Calculated properties

We ran r2SCAN+rVV10 on Ga4SbAs3 (space group P-43m) and found that its crystallographic density Dx is 5.42 g/cc, its formation energy with respect to competing phases is 29 meV atom⁻¹ and its cohesive energy per atom is 3.37 eV atom⁻¹.
When B2 Mo1 S4 (space group R-3m, #166) is calculated with r2SCAN+rVV10, the crystallographic density Dx is 3.75 g/cc, the formation energy with respect to competing phases is 13 meV atom⁻¹ and the cohesive energy per atom is 5.11 eV atom⁻¹.
When Sn3O4 (space group P21/c) is calculated with r2SCAN+rVV10, the crystallographic density Dx is 6.18 g/cc, the formation energy with respect to competing phases is 25 meV atom⁻¹ and the cohesive energy per atom is 4.76 eV atom⁻¹.
When Mg2 S3 Zn1 (space group Cmc2_1, #36) is calculated with DFT-r2SCAN, the crystallographic density Dx is 2.69 g/cc, the formation energy with respect to competing phases is 24 meV atom⁻¹ and the cohesive energy per atom is 3.71 eV atom⁻¹.